1. Ru-Pd-Ga compound RuPdGa2 [Fm-3m, cubic], neutral Ga on the Pd site, supercell of 32 atoms: DFT (LDA) density of states within about 0.4 eV of the Fermi energy 0.502 states/eV per atom
2. MgPt2Si2 (magnesium platinum silicide) [C2/m, monoclinic], (010) surface, thickness t = 10.3 Å: DFT-PBEsol work function φ 4.47 eV
3. Pt3Bi4Te2 (platinum bismuth telluride) [P31m, trigonal], Br-for-Te substitution, 1-in-6 replacement: PET-OMAD-S (machine-learned potential) substitution energy E_sub 0.18 eV
4. Y2AuCu4Ga3 [P-4m2], neutral Ga vacancy (5-fold site), 30-atom cell, from the pure elements: DFT-HSE06 (remark: doubtful: it includes the strain energy of another functional's geometry) formation enthalpy 1.07 eV
5. Lu2ZrO5 (lutetium zirconium oxide), (001) slab, thickness: approx. 11 Å, indexing: ordered cell, substitution: La for outermost Lu: HSE12s+SOC calculated E_g 3.27 eV
6. NbS (niobium sulfide) [P-3m1, trigonal], Bi-for-Nb substitution, 1-in-18 replacement: DFT-r2SCAN substitution energy E_sub 4.25 eV
7. In3B2PAs4(100) slab [Imm2, orthorhombic], thickness t = 5.7 Å: r2SCAN+SOC density of states within about 0.2 eV of the Fermi energy 0.145 states/eV per atom
8. Nb-In compound Nb3In [P4/mmm, tetragonal], neutral missing In atom, supercell of 32 atoms: r2SCAN+D3(BJ) density of states within about 0.4 eV of the Fermi energy 0.639 states/eV per atom
9. Sr2GeO4(010) slab [Fddd, orthorhombic], thickness t = 5.2 Å: r2SCAN+D3(BJ)-ATM electron affinity (EA) 2.34 eV
10. LaCo2P2 (lanthanum cobalt phosphide) [P4/nmm, tetragonal], (100) surface, thickness t = 8.0 Å: PBEsol+DMFT largest screened d-shell local moment in the paramagnetic phase 0.279 μ_B, largest unscreened (instantaneous) d-shell local moment 1.443 μ_B, ratio of the quasiparticle effective mass to the band mass 1.344
11. Ag2ClBr(100) slab [Fmm2, orthorhombic], thickness t = 16.8 Å: DFT-HSE06 calculated E_g 2.90 eV
12. Pt2ZnSi2 (platinum zinc silicide) [C2/m, monoclinic]: N12 density of states within about 0.2 eV of the Fermi energy 0.298 states/eV per atom
13. LaSi (lanthanum silicide) [Cmcm, orthorhombic]: DFT-PBEsol bulk modulus B 70 GPa
14. ScCuB (scandium copper boride) [Cmcm, orthorhombic], neutral missing Cu atom, supercell of 30 atoms: DFT-PBEsol density of states within about 0.4 eV of the Fermi energy 0.412 states/eV per atom
15. In3PAs2 [Pm, monoclinic]: DFT-r2SCAN a-axis lattice constant 7.400 Å, unit-cell edge length b 4.272 Å, unit-cell parameter c 10.46 Å
16. Zr3NbN4 [R-3m], (11-20) surface, 8.0 Å film: DFT-PBEsol work function φ 3.12 eV
17. Mn3N2 [R-3c]: r2SCAN+rVV10 net magnetic moment μ 1.77 μB/atom
18. SnSSe, As-for-S substitution in a sheet, 1-in-12 replacement: DFT-PBEsol electron affinity (EA) 5.97 eV
19. Li3AlGa2S6 (lithium aluminum gallium sulfide) [Cm, monoclinic]: SevenNet-l3i5 (machine-learned potential) heat of formation -0.97 eV/atom
20. BaCaCo5Ge4 (barium calcium cobalt germanide) [Cm, monoclinic]: DFT-PBEsol avg. distance from Ba to its 11 NNs 3.313 Å, avg. distance from Ca to its 11 NNs 3.196 Å
21. CsRb2Ag3BiSb [R3m]: DFT-r2SCAN isotropic aggregate V_S 1.277 km/s, elastic-constant Debye temperature T_D 129.0 K
22. Y5Sc3P8 (yttrium scandium phosphide) [R-3m, rhombohedral]: PET-OMAD-S (machine-learned potential) C44 77.40 GPa, highest Γ-point phonon frequency of the simulation cell 339.6 cm^-1, Poisson's ratio (Hill) 0.229, longitudinal wave speed c_L in a polycrystal 6.254 km/s, isotropic aggregate V_S 3.708 km/s, elastic-constant Debye temperature T_D 446.3 K
23. Mn2B (manganese boride) [I4/mcm, tetragonal], (101) surface, thickness t = 4.7 Å: DFT-r2SCAN (remark: doubtful) work function φ 3.85 eV
24. Nb2O5 (niobium oxide) [Pmmn, orthorhombic]: rVV10 effective mass of electrons 0.67 mₑ [expt.: Nb2O5 (α): electron mass = 4 m_e (oxygen-deficient, n-type, Seebeck effect)]